Computed values

| Compound | Symmetry | Case | Functional | Remark | Result | measured |
|---|---|---|---|---|---|---|
| ordered Cd₀.₅Zn₀.₅O | P3m1 | N_O (site 2 of 8), 12.5% N substitution | r²SCAN | doubtful: the moment doesn't fit the electron count, so bands are partly filled on this k-mesh | net spin moment of the cell 0.751 μB; largest spin moment on one atom 0.416 μB | - |
| Bi₄SSe₃Te₂ | C2/m | sheet, 1-layer-thick film | PBE+D3(BJ) | - | formation energy -0.28 eV/atom | - |
| ordered Ge₀.₁₂₅Si₀.₈₇₅ | R3 | V_Ge⁰, 32-atom supercell | GGA-PBEsol | - | mean outward shift of the defect site's first shell of neighbours -0.465 Å; largest shift of a host atom 1.187 Å | - |
| Sr₃Hg₂ | P4/mbm | V_Sr⁰ (6-fold site), 30-atom supercell | r²SCAN | - | density of states within about 0.4 eV of the Fermi level 0.807 states/eV per atom | - |
| ScInN2 | R3m | - | GGA-PBE | - | hole mass (harmonic mean over directions) 0.934 m_e | - |
| AgCuCl₂ | P3m1 | (112̄0) face, t_film = 3.9 Å | HSEsol | - | computed band gap 2.96 eV | - |
| AlIn2GaP4 | Pm | - | PBE0@PBE | - | computed band gap 2.65 eV | Al0.25Ga0.25In0.5P (alloy, F-43m): band gap 2.25 eV (disordered alloy, at direct-indirect crossover composition) |
| CoNi₃Si₄ | P2₁/m | (100) face, t_film = 7.7 Å | GGA-PBE | - | work function 5.02 eV | - |
| 3R graphite (C) | - | Cᵢ⁰, 32-atom simulation cell, with respect to the elemental phases | GGA-PBEsol | doubtful: it includes the strain energy of another functional's geometry | formation energy 6.22 eV | - |
| Li₇ZnSi₄ | R3̄m | dopants on mutually distant sites | LDA | doubtful: it includes the strain energy of another functional's geometry | interaction energy of the pair (negative for attraction) 0.093 eV | - |
| Ba₂BiTaO₆ | C2/m | (010) face, t_film = 6.0 Å | GGA-PBEsol | - | mean distance to the nearest neighbour 2.100 Å; distance between the film's outermost nuclei 4.878 Å; shortest distance between two atoms 1.834 Å | - |
| Na₂Li₄MnCl₈ | I4/mmm | - | r2SCAN+rVV10 | - | formation energy -2.02 eV/atom | - |
| Ga₂AlAs₂Sb | P3m1 | (112̄0) face, t_film = 6.3 Å | GGA-PBEsol | doubtful: it includes the strain energy of another functional's geometry | surface energy 0.67 J/m2 | - |
| Zn2TeSe | Pmc21 | - | GGA-PBEsol | - | density 5.581 g/cm³; mean distance to the nearest neighbour 2.493 Å; lattice constant a 4.137 Å; lattice constant b 7.145 Å; lattice constant c 6.791 Å; mean distance from Te to its 4 nearest neighbours 2.613 Å | - |
| MgZnO2 | Cm | neutral Zn interstitial, 36-atom cell, from the pure elements | BLYP+D3 | doubtful: it includes the strain energy of another functional's geometry | formation energy 4.60 eV | - |
| Ru₃Sb | Pm3̄m | (111) face, t_film = 6.8 Å | GGA-PBEsol | - | surface energy 1.43 J/m2 | - |
| GaAlAsSb | P3m1 | Cd substituting for Al, 1 in 9 | r²SCAN | doubtful | net spin moment of the cell 0.250 μB; largest spin moment on one atom 0.023 μB | - |
| rhombohedral Al₄C₃ | - | (112̄0) face, t_film = 5.0 Å | LDA | - | mean distance to the nearest neighbour 1.938 Å; distance between the film's outermost nuclei 3.482 Å; shortest distance between two atoms 1.909 Å | - |
| SrZn₂As₂ | P3̄m1 | Te_As, 1-in-12 replacement | LDA | doubtful: it includes the strain energy of another functional's geometry | substitution energy 0.57 eV | - |
| CuAl₄ | Immm | (001) face, t_film = 7.0 Å | EAM (force field) | - | surface energy 1.02 J/m2 | - |
| Bi₃SbSn₄O₁₄ | R3̄m | - | LAK | - | electron effective mass 0.41 m_e | - |
| GeBiSbTe₄ | R3m | - | LDA | - | electron effective mass 0.11 m_e | - |
| InSe | Pnnm | (010) surface, 11.1 Å film | GGA-PBEsol | - | surface energy 0.58 J/m2 | - |
| ordered Zn₀.₅Hg₀.₅Te | R3m | (112̄0) face, t_film = 9.1 Å | GGA-PBE | - | surface energy 0.13 J/m2 | - |